{"compound": "LaB3O6", "space_group": "C2/c", "method": "PBEsol", "compression modulus [GPa]": 126}